Calculated properties

Crystal; Space group; Method; Mean atomic volume [A^3/atom]
barium silver zinc silicide (BaAg2ZnSi); Imm2; PET-OMat-S (machine-learned potential); 23.4